DFT results

- Tl3Y5O12 (thallium yttrium oxide) (space group R-3, #148): DFT-HSE06 calculated minimum vertical gap between the valence and conduction bands 2.84 eV, calculated density 6.99 g/cm3
- La2BiO2 (lanthanum bismuth oxide) (space group I4/mmm, #139), (103) surface plane: DFT-r2SCAN (remark: on (103), next to Bi and La) r²SCAN barrier height E_b for dissociative chemisorption of gaseous H2 0.99 eV, r2SCAN TS energy for H2 dissociation relative to the gas-phase molecule and clean surface 0.99 eV
- TiNiB2 (titanium nickel boride) (space group Cmcm, #63), hydrogen interstitial: DFT-r2SCAN binding energy of an extra hydrogen atom to the host lattice -1.04 eV, effective volume of one added hydrogen atom 1.8 Å3, change in the cell's net magnetic moment due to a single hydrogen interstitial 0.00 μ_B
- Nb2WO8 (niobium tungsten oxide) (space group Pmmn, #59): r2SCAN+rVV10 calculated density 5.41 g/cm3, energy above the convex hull of competing phases 27 meV/atom, cohesive energy of the solid 6.75 eV/atom